Simulation summary

Task: estimate the rSCAN result for BiSi₃ (space group Im3̄m) (biaxially strained by +2% in the (001) plane).
Answer: electronic DOS in a window of about ±0.2 eV centered on the Fermi energy 0.539 states/eV per atom

Q: What does DFT (PBE) give for TiMoC₂ (space group R3̄m) (uniaxial [0001] strain of +2.4%, laterally clamped)?
A: The electronic DOS in a window of about ±0.2 eV centered on the Fermi energy is 0.342 states/eV per atom, the Fermi velocity averaged over the Fermi surface is 4.997 10⁵ m/s, the strain energy E_s is 9.399 meV atom⁻¹ and the axial stress under uniaxial loading (tensile positive) is 12.32 GPa.

Q: What does DFT (PBE) give for YLuSbBi (space group R3m) (constrained to the YLuAsBi lattice)?
A: The electronic DOS in a window of about ±0.2 eV centered on the Fermi energy is 0.158 states/eV per atom and the Fermi velocity averaged over the Fermi surface is 7.876 10⁵ m/s.

Task: estimate the DFT (PBEsol) result for an ultrathin sheet of In₆SSe₂Te₆.
Answer: electronic DOS in a window of about ±0.2 eV centered on the Fermi energy 0.341 states/eV per atom

Q: What does DFT (PBE) give for RuCo2 (space group P-3m1) (on the lattice of RuIr2)?
A: The electronic DOS in a window of about ±0.2 eV centered on the Fermi energy is 1.667 states/eV per atom, the Fermi velocity averaged over the Fermi surface is 2.661 10⁵ m/s, the spin polarization around the Fermi energy is -34.12 % and the maximum site-projected spin moment is 1.909 Bohr magnetons.

Q: What does DFT (PBEsol) give for hexagonal nickel selenide (space group P6₃/mmc) (at p = 2.5 GPa)?
A: The electronic DOS in a window of about ±0.2 eV centered on the Fermi energy is 0.617 states/eV per atom and the Fermi velocity averaged over the Fermi surface is 4.278 10⁵ m/s.

Q: What does DFT (PBEsol) give for Co₂Au (space group I4/mmm)?
A: The electronic DOS in a window of about ±0.2 eV centered on the Fermi energy is 0.879 states/eV per atom, the Fermi velocity averaged over the Fermi surface is 3.413 10⁵ m/s, the spin polarization around the Fermi energy is -66.83 % and the maximum site-projected spin moment is 1.746 Bohr magnetons.

Task: estimate the DFT (PBEsol) result for CaBi₂Pb (space group P4/mmm) (-0.5% strain applied along the [100] axis).
Answer: electronic DOS in a window of about ±0.2 eV centered on the Fermi energy 0.599 states/eV per atom, Fermi velocity averaged over the Fermi surface 6.806 10⁵ m/s, strain energy E_s 0.033 meV atom⁻¹ and axial stress under uniaxial loading (tensile positive) -0.062 GPa

Q: What does DFT (PBE) give for FeCu3 (space group P4/mmm)?
A: The electronic DOS in a window of about ±0.2 eV centered on the Fermi energy is 0.611 states/eV per atom, the Fermi velocity averaged over the Fermi surface is 4.440 10⁵ m/s, the spin polarization around the Fermi energy is -50.79 % and the maximum site-projected spin moment is 2.659 Bohr magnetons.

Task: estimate the r2SCAN meta-GGA result for PdFe (space group Pm-3m) (remark: not the ground state).
Answer: electronic DOS in a window of about ±0.2 eV centered on the Fermi energy 1.097 states/eV per atom, Fermi velocity averaged over the Fermi surface 3.508 10⁵ m/s, spin polarization around the Fermi energy -72.49 % and maximum site-projected spin moment 3.279 Bohr magnetons
Measurements on PdFe (P4/mmm) find an ordered moment of 2.9 μB (for Fe, neutron diffraction).

Q: What does SCAN give for antiperovskite Mn₃AlN (space group Pm3̄m)?
A: The electronic DOS in a window of about ±0.2 eV centered on the Fermi energy is 0.507 states/eV per atom, the spin polarization around the Fermi energy is -65.09 % and the maximum site-projected spin moment is 3.170 Bohr magnetons.

Task: estimate the revTPSS result for Nb₂WCN₂ (space group P3m1) (uniaxial [0001] strain of +1.6%, laterally clamped).
Answer: electronic DOS in a window of about ±0.2 eV centered on the Fermi energy 0.148 states/eV per atom

Task: estimate the BLYP result for CoCu₃ (space group Cmmm).
Answer: electronic DOS in a window of about ±0.2 eV centered on the Fermi energy 0.669 states/eV per atom, Fermi velocity averaged over the Fermi surface 3.504 10⁵ m/s, spin polarization around the Fermi energy -49.93 % and maximum site-projected spin moment 1.325 Bohr magnetons

Task: estimate the DFT (PBEsol) result for Cr3NiPb4 (space group P-3m1).
Answer: electronic DOS in a window of about ±0.2 eV centered on the Fermi energy 0.851 states/eV per atom, spin polarization around the Fermi energy -20.93 % and maximum site-projected spin moment 3.123 Bohr magnetons

Task: estimate the PW91 result for V3RuCo2Si3 (space group Imm2) (+1.2% biaxial strain in the (001) plane).
Answer: electronic DOS in a window of about ±0.2 eV centered on the Fermi energy 0.534 states/eV per atom

Task: estimate the DFT (PBE) result for CaTi₂ZrO₆ (space group Fm3̄m).
Answer: electronic DOS in a window of about ±0.2 eV centered on the Fermi energy 0.540 states/eV per atom